Crystal, System, Functional, Remark, "Eb (wall step through the defect, easier direction) [eV]", Barrier to the wall stepping through the defect in the less favourable direction [eV], "Overall energy barrier for the domain wall to pass the defect, easier direction [eV]", "Maximum cumulative energy rise as the domain wall passes the defect, harder direction [eV]", Energy barrier for moving the defect-free domain wall over the same wall area [eV]
Lu in place of Al at the 180° domain wall on (10-10) in wurtzite AlN, "the zigzag inversion boundary IDB*, charge 0, one defect per 93 Å² of wall, wall moving held flat", r²SCAN+rVV10, not checked against measurements, 3.210, 3.313, 3.286, 3.313, 3.109